Computed values

Task: estimate the RPBE result for a single Mo adatom on W(110) with Ti in a quarter of its top layer (remark: the same calculation in r2SCAN+rVV10 missed its lab check on metal adatoms; the added element's arrangement is assumed).
Answer: adsorption energy from the free atom (negative if bound) -5.077 eV

Task: estimate the r2SCAN+rVV10 result for a single Ru adatom on Pd(1 ML, pseudomorphic)/Cu(111) (remark: this method missed its lab check on metal adatoms; a lower site may have been missed; the adatom is metastable, as it's lower once it enters or rearranges the surface; the adatom is partly embedded, or the surface buckles under it; the added element's arrangement is assumed).
Answer: adsorption energy from the free atom (negative if bound) -3.833 eV

Q: What does r2SCAN+rVV10 give for an isolated Cu atom on Rh(111) precovered with 1/4 monolayer of S (remark: this method missed its lab check on metal adatoms; the program warned about an electronic state; the slab's magnetism may be an artefact; the added element's arrangement is assumed)?
A: The adsorption energy from the free atom (negative if bound) is -3.445 eV.

Q: What does HSE06+D3(BJ)//r2SCAN+rVV10 give for a single Co adatom on bare Si(100), with buckled dimers (p(2×2)) (remark: the same calculation in r2SCAN+rVV10 missed its lab check on metal adatoms; the adatom is metastable, as it's lower once it enters or rearranges the surface; it lies within the top layers, so is no ordinary adatom; D3's coefficients switch near this geometry)?
A: The adsorption energy from the free atom (negative if bound) is -1.921 eV.

Q: What does r2SCAN+rVV10 give for an isolated Ni adatom on the bare TiN(100) surface (remark: this method missed its lab check on metal adatoms; the program warned about an electronic state)?
A: The adsorption energy from the free atom (negative if bound) is -2.648 eV.

Q: What does DFT-PBEsol give for a platinum adatom on silver (111) (remark: the same calculation in r2SCAN+rVV10 missed its lab check on metal adatoms)?
A: The adsorption energy from the free atom (negative if bound) is -4.244 eV.

Task: estimate the r2SCAN+rVV10 result for an iridium adatom on molybdenum (211) (remark: this method missed its lab check on metal adatoms; the program warned about an electronic state; the slab's magnetism may be an artefact).
Answer: adsorption energy from the free atom (negative if bound) -7.609 eV

Task: estimate the DFT-PBEsol result for a carbon adatom on tantalum (110) (remark: not checked against measurements).
Answer: adsorption energy from the free atom (negative if bound) -9.506 eV

Q: What does RPBE give for a single Cu adatom on Co(0001) with Ir in a quarter of its top layer (remark: the same calculation in r2SCAN+rVV10 missed its lab check on metal adatoms; the added element's arrangement is assumed)?
A: The adsorption energy from the free atom (negative if bound) is -2.517 eV.

Q: What does HSE06+D3(BJ)//r2SCAN+rVV10 give for a single V adatom supported on a MoS2 monolayer sheet (remark: the same calculation in r2SCAN+rVV10 missed its lab check on metal adatoms)?
A: The adsorption energy from the free atom (negative if bound) is -2.173 eV.

Task: estimate the RPBE result for a single Rh adatom on bare C54-TiSi2(001) (remark: the same calculation in r2SCAN+rVV10 missed its lab check on metal adatoms; a lower site may have been missed; the adatom is metastable, as it's lower once it enters or rearranges the surface; the thin slab distorts; the surface is metastable, as it has a lower form).
Answer: adsorption energy from the free atom (negative if bound) -5.737 eV

Task: estimate the DFT-PBEsol result for an isolated Ir adatom on Ir(111) with 0.25 ML of Sn substituted into the surface layer (remark: the same calculation in r2SCAN+rVV10 missed its lab check on metal adatoms; the added element's arrangement is assumed).
Answer: adsorption energy from the free atom (negative if bound) -5.749 eV

Q: What does r2SCAN+rVV10 give for an isolated Al adatom on Al(111) with 0.25 ML of In substituted into the surface layer (remark: this method missed its lab check on metal adatoms; the added element's arrangement is assumed)?
A: The adsorption energy from the free atom (negative if bound) is -2.995 eV.

Q: What does RPBE give for an isolated Mo atom on Ru(0001) precovered with 1/4 monolayer of O (remark: the same calculation in r2SCAN+rVV10 missed its lab check on metal adatoms; a lower site may have been missed; the adatom is metastable, as it's lower once it enters or rearranges the surface; the added element's arrangement is assumed)?
A: The adsorption energy from the free atom (negative if bound) is -5.444 eV.

Q: What does r2SCAN+rVV10 give for an isolated W adatom on the bare InP(110) surface (remark: this method missed its lab check on metal adatoms; the adatom is metastable, as it's lower once it enters or rearranges the surface; it lies within the top layers, so is no ordinary adatom)?
A: The adsorption energy from the free atom (negative if bound) is -4.274 eV.